Computed values

| formula | symmetry | case | functional | energy of formation [eV/atom] | experiment |
|---|---|---|---|---|---|
| PdBrF | P21 | - | r2SCAN+rVV10 | -0.87 | - |
| Cr1 Sb1 Yb1 | P4/nmm, no. 129 | - | r2SCAN+rVV10 | -0.69 | - |
| Cu1 Fe1 K1 Se2 | Cccm, no. 66 | - | r2SCAN+rVV10 | -0.72 | - |
| B2 Ba1 Be2 O6 | C2, no. 5 | - | r²SCAN | -2.89 | - |
| Ta4NbB4 | Immm | - | GGA-PBE | -0.72 | - |
| PtPb2 | I4/mcm | - | r2SCAN+rVV10 | -0.17 | - |
| Cl6 Cs1 Ge2 Na1 | Fm-3m, no. 225 | - | r2SCAN+rVV10 | -1.41 | - |
| Ir1 Na2 O4 | P2/c, no. 13 | - | r²SCAN | -1.24 | - |
| B4 Np1 Os1 | Pbam, no. 55 | - | r²SCAN | -0.55 | - |
| Hf1 N2 Ta1 | R-3m, no. 166 | - | r²SCAN | -1.44 | - |
| Ca1 K2 Sn1 Te4 | I-42m, no. 121 | - | r2SCAN+rVV10 | -1.08 | - |
| Li1 O4 Y1 Zr1 | Pbcm, no. 57 | - | r²SCAN | -3.39 | - |
| Co2O2(SO4)·3H2O | P1, no. 1 | non-spin-polarized | r2SCAN+rVV10 | -1.21 | - |
| Cu2 Fe1 S4 Si1 | P-4m2, no. 115 | - | r²SCAN | -0.42 | - |
| Se1 Te1 W1 | R3m, no. 160 | - | r2SCAN+D4 | -0.32 | - |
| Fe1 Ge1 Ta1 | P4/nmm, no. 129 | - | r²SCAN | -0.27 | - |
| Au6 Hg1 Rb3 | Cmmm, no. 65 | - | r²SCAN | -0.28 | - |
| Cr1 K1 Se2 | I-42d, no. 122 | - | r²SCAN | -0.94 | - |
| Zr5CSb3 | P63/mcm | - | r²SCAN | -0.88 | - |
| Li2CrO4 | I-42d | - | GGA-PBE | -2.05 | Li2CrO4 (R-3): formation enthalpy = -331.9 kcal/mol (298 K) |
| Ba(OH)2·H2O | Pm, no. 6 | - | r2SCAN+rVV10 | -1.60 | Ba(OH)2(H2O) (phase not stated): formation enthalpy = -299 kcal/mol (298 K) |
| Ca(IO3)2 | C2/c | - | r²SCAN | -1.08 | Ca(IO3)2 (P21/c): formation enthalpy = -1002.5 kJ/mol (single crystal, 298 K) |
| Fe2NiPd | Pmmm | - | r²SCAN | -0.09 | - |
| MnOCl2 | Immm | - | r2SCAN+U+rVV10 | -1.08 | - |
| Fe4 Mn8 Y1 | Cm, no. 8 | - | r²SCAN | 0.03 | - |
| LiMgAlH6 | P21 | - | r²SCAN | -0.19 | LiMgAlH6 (P321): formation enthalpy = -186.4 kJ/mol |
| Li4Ir3SnC | R3 | - | r²SCAN | -0.20 | - |
| Si3 Tc5 | I4/mcm, no. 140 | - | r²SCAN | -0.43 | - |
| Ag1 Cr1 F6 Pd1 | R3, no. 146 | - | GGA-PBE | -1.74 | - |
| B3 Li1 Nb1 | R-3m, no. 166 | - | r²SCAN | -0.58 | - |
| Lu1 Ni3 Si5 Sr1 | Ima2, no. 46 | - | GGA-PBE | -0.62 | - |
| Cd1 Cs2 Hg2 Te4 | Ibam, no. 72 | - | r2SCAN+rVV10 | -0.71 | - |